When the reaction Mo(CO)3(cht·H)* + H2 → MoH(CO)3(cht·H)* + H* (with that H on an atom that held the fragment) on methylated amorphous SiO2 (a model of SiOCH), with 2.8 Si-CH3 and 1.4 OH per nm², carrying the product of O-H* + Mo(cht)(CO)3 → O-Mo(CO)3(cht·H)* (1.45 nm² of surface per supercell) is calculated with rev-vdW-DF2//r2SCAN+rVV10 (remark: not checked against measurements; a higher saddle may lie on the way; one patch of a glass that a learned potential made; the precursor's own reaction is doubtful; the slab may have a lower form), the activation barrier (from the adsorbed state) is 1.01 eV and the transition-state energy (relative to the separated reactants) is 0.93 eV.